First-principles data

CdLiCsP2O7(210) (space group Pmc2_1, No. 26), half a layer of O termination above half a layer of Cs2Li4O4, half a layer of O and O, from the bulk band edges by r²SCAN → E_vac − E_CBM 2.42 eV
TiFeRhAl intermetallic (space group F-43m, No. 216), (111) facet, Ti termination above Rh, from the bulk band edges by r²SCAN → E_vac − E_CBM 2.84 eV
BaH2TeO2F4(100) (space group Pmn2_1, No. 31), H termination above OF, from the bulk band edges by HSE06 → E_vac − E_CBM 1.54 eV
AgGaCr4S8 (space group F-43m), (110) surface, ending in S (out of CrS) over Cr (out of CrS), S, AgGaCr2S4, S and CrS, from the bulk band edges by r²SCAN → E_vac − E_CBM 4.70 eV
silver copper aluminum telluride (AgCuAl2Te4) (space group I-4, No. 82), (110) facet, Te termination above CuAlTe, from the bulk band edges by HSE06 → E_vac − E_CBM 3.44 eV
barium zinc tungsten oxide (Ba2ZnWO6) (space group Fm-3m, No. 225), (100) facet, O termination above 2 Ba, from the bulk band edges by r²SCAN → E_vac − E_CBM 0.66 eV
Al2Bi2Ag2S3Cl8(0001) (space group P-62c, No. 190), Cl termination above Al, from the bulk band edges by r2SCAN+rVV10 → E_vac − E_CBM 4.75 eV
Ge4TeSe3(110) (space group Pmn2_1, No. 31), half a layer of Te termination above Ge, from the bulk band edges by r2SCAN+rVV10 → E_vac − E_CBM 4.05 eV
CaZr(AsO4)2 (space group I-4m2), (332) surface, ending in O over O and 2 O, from the bulk band edges by HSE06 → E_vac − E_CBM 2.58 eV
barium calcium iridium oxide (Ba7CaIr2O12) (space group R32, No. 155), (10-11) facet, O termination above 2 Ba, from the bulk band edges by HSE06 (remark: The ionisation energy lies outside the usual range, so it may be wrong) → E_vac − E_CBM 1.02 eV
Sr2CaSbN (space group P4/mmm), (110) surface, ending in half a plane of Sr over CaSbN, from the bulk band edges by HSE06 (remark: The ionisation energy lies outside the usual range, so it may be wrong) → E_vac − E_CBM 0.81 eV
YBO2Se(110) (space group Cmc2_1, No. 36), Se termination above Y, from the bulk band edges by HSE06 → E_vac − E_CBM 2.56 eV